Computed values

| formula | symmetry | case | functional | remark | result |
|---|---|---|---|---|---|
| Pt₅Pd | P4/mmm, #123 | - | LAK | - | density of states within about 0.2 eV of the Fermi level 1.860 states/eV per atom |
| AsTeCl | P63mc | - | PET-MAD-S 1.6+D3(BJ) (machine-learned potential) | - | formation energy -0.40 eV per atom |
| La₃Y₂Si₂O₁₂ | C2/m, #12 | - | optB88-vdW | doubtful: it includes the strain energy of another functional's geometry | energy of mixing from Y5Si2O12 and La5Si2O12 in the C2/m structure 0.231 meV/atom |
| NiBi₂ | C2/m, #12 | +2.4% uniaxial strain along [001] | PET-OMat-S (machine-learned potential) | - | energy relative to the unstrained cell 2.452 meV/atom; uniaxial stress, positive in tension 1.322 GPa |
| Y₃LuO₆ | P3m1, #156 | - | DFT (PBEsol) | - | long-wavelength refractive index (mean over directions) 2.129; birefringence (extraordinary less ordinary index) -0.040 |
| Hf₃ZrTi₂Au₃Cu₃ | Cmm2, #35 | - | r2SCAN+rVV10 | - | volume 17.1 Å³ per atom |
| InAsS | P2₁/m, #11 | +1.6% uniaxial strain along [100] | r2SCAN+SOC | - | energy relative to the unstrained cell -0.188 meV/atom; uniaxial stress, positive in tension 0.046 GPa |
| CsBeSb | P6̄m2, #187 | - | AM05 | - | hole mass (harmonic mean over directions) 0.302 m_e; shear modulus (Hill average) 21.05 GPa; Young's modulus (Hill average) 51.01 GPa; elastic constant C11 78.38 GPa; elastic constant C12 21.10 GPa |
| MoNi4 | R-3m | - | EAM (force field) | without LO-TO splitting | highest zone-center phonon 289 cm⁻¹ |
| Sr₂AuSb | I4/mmm, #139 | - | WC | - | volume 29.4 Å³ per atom |
| In₂GaAlN₄ | P4̄2m, #111 | -2% biaxial strain in the (001) plane | r2SCAN meta-GGA | - | energy relative to the unstrained cell 7.360 meV/atom; mean in-plane stress, positive in tension -4.473 GPa |
| TiIr₂Al | I4/mmm, #139 | - | r2SCAN meta-GGA | - | density of states within about 0.2 eV of the Fermi level 0.226 states/eV per atom; mean Fermi velocity 7.418 10⁵ m/s; Drude plasma energy (mean over directions) 4.874 eV; Drude plasma energy (in the basal plane) 1.290 eV; Drude plasma energy (along c) 8.243 eV; resistivity times mean free path, ρλ (mean over directions) 15.97 10⁻¹⁶ Ω m² |
| MgCdHf₂O₆ | Amm2, #38 | - | HSE06 hybrid DFT | - | calculated band gap 4.91 eV |
| Cs₂SCl₄Br₂ | I4/mmm, #139 | - | DFT (PBEsol) | - | volume 30.4 Å³ per atom |
| Cd₂SnSiAs₄ | I4̄2m, #121 | +1.2% uniaxial strain along [100] | HSE12s | - | energy relative to the unstrained cell 0.613 meV/atom; uniaxial stress, positive in tension 0.635 GPa |
| Ti2VSi3 | Amm2 | -1.6% biaxial strain in the (100) plane | DFT (PBEsol) | without LO-TO splitting | highest zone-center phonon 416 cm⁻¹ |